Calculated properties

[r2SCAN+rVV10] amorphous Al2O3 with 7.2 OH per nm², MoO2Cl2 adsorbed on a full inhibitor layer of butylamine (bound by BuNH2 + OH* → C4H10N* + H2O; 3.6 per nm²), 1.11 nm² cell (remark: one patch of a glass that a learned potential made; the slab has a lower form): shortest distance from the molecule's Cl to the surface's H = 2.33 angstrom, shortest distance from the molecule's Mo to the surface's O = 2.19 angstrom, height of the precursor's Mo relative to the undisturbed layer's topmost non-H atom = -2.2 angstrom, sum of the Bader net atomic charges over the adsorbed molecule = -0.13 e